GGA-PBEsol gives the iron bismuth oxide Fe₂BiO (space group I4₁/amd) a magnetic moment of 0.00 Bohr magnetons per atom.
r2SCAN+rVV10 gives RuP₄ (ruthenium tetraphosphide) (space group C222₁) a formation energy per atom of -0.51 eV/atom.
r2SCAN+rVV10 gives intermetallic Mo₅Re (space group C2/m) a calculated VBM–CBM gap of 0.00 eV.
GGA-PBEsol predicts that Pb4Mg2Se5Te (space group P-3m1) (-1.2% biaxial strain in the (11-20) plane) has an average volume per atom of 26.3 Å³/atom.
GGA-PBEsol gives Au6In2Ge (space group C2/m) an average volume per atom of 18.4 Å³/atom.
GLLB-SC gives B2SbAs (space group Cm) (+2% uniaxial strain along [100]) a hole conductivity effective mass (directional harmonic mean) of 0.288 m_0.
PET-OMat-S (machine-learned potential) gives PdNi2AgIn2 (space group Cmmm) a polycrystalline shear modulus in the Voigt-Reuss-Hill approximation of 34.44 GPa, a Young's modulus (Voigt–Reuss–Hill average) of 92.25 GPa, a ν_H of 0.339, a speed of sound (longitudinal, polycrystalline) of 4.098 km s⁻¹, a v_t (polycrystal) of 2.020 km s⁻¹ and a Debye temperature (elastic) of 255.7 K.
GGA-PBEsol gives Al2Te3 (space group Imm2) a polycrystalline shear modulus in the Voigt-Reuss-Hill approximation of 16.59 GPa, a Young's modulus (Voigt–Reuss–Hill average) of 41.13 GPa, a ν_H of 0.240, a speed of sound (longitudinal, polycrystalline) of 3.233 km s⁻¹ and a v_t (polycrystal) of 1.892 km s⁻¹.
r²SCAN gives the sodium technetium fluoride Na₂TcF₆ (space group P3̄m1) an a-axis length of 5.529 Å, a lattice parameter c of 4.167 Å, a D_calc of 3.882 g/cm³ and a mean nearest-neighbor separation of 2.037 Å.
GGA-PBEsol predicts that Sc₅SiTe₄ (space group I4/m) (under biaxial strain of +1.5% in the (001) plane) has a DOS within ~0.2 eV of E_F of 0.608 states/eV per atom, a strain energy of 5.118 meV per atom and a mean in-plane normal stress in the tension-positive convention of 2.203 GPa.
r²SCAN gives intermetallic Ba₂LiAuIn₄ (space group Amm2) a formation energy per atom of -0.54 eV/atom.
GGA-PBEsol gives intermetallic PdNiSn₆ (space group P1̄) a lowest q = 0 optical phonon frequency ν_opt (minus sign if imaginary) of 23.57 cm^-1.
GGA-PBEsol predicts that the zirconium tungsten hafnium carbide ZrW₂HfC₄ (space group C2/m) has an average volume per atom of 11.2 Å³/atom.
rev-vdW-DF2 gives C₂H₇N₃O₂ (space group P1̄) (P = 3 GPa) a m_e* of 3.06 m_0.
revM11 predicts that HfS (hafnium monosulfide) (space group I4₁md) (remark: doubtful) has a calculated direct band gap of 4.365 eV.
HSEsol gives Pt10AlGaAs2 (space group I4/mmm) an elastic modulus C33 of 325.6 GPa, an elastic modulus C44 of 93.51 GPa, a ν_H of 0.345, a speed of sound (longitudinal, polycrystalline) of 4.560 km s⁻¹, a v_t (polycrystal) of 2.215 km s⁻¹ and a Debye temperature (elastic) of 299.2 K.